Computed values

## InGaZnO$_{4}$ in the amorphous phase, Zn atom (bonded to 4 O; 2.91 Å from the defect) at an O vacancy holding one H (charge -1; as H on metal; the missing O was bonded to 1 Ga and 2 Zn; nearest metals Zn at 1.9 Å, Ga at 2.0 Å, Zn at 2.1 Å, Ga at 2.6 Å and Zn at 2.9 Å)
LAK on r2SCAN geometries results
remark: such values missed their lab check; a learned potential made the glass; metals trap two of the electrons, and in HSE06 such forms are almost never as stable as charge +1; includes a lasting rearrangement of the glass
zinc-67 quadrupolar coupling C_Q: -9.2 MHz